First-principles data

Bi2ScO4Br (P4/mmm) / r2SCAN / V/N: 16.5 Å^3/atom
Tl2Mg2Te3 (P-3m1) / r²SCAN+rVV10 / V/N: 32.5 Å^3/atom
CrV2O7 (C2) / r²SCAN+U / V/N: 12.7 Å^3/atom
MnNi2Cu2 (I4/mmm) / PBEsol / V/N: 10.9 Å^3/atom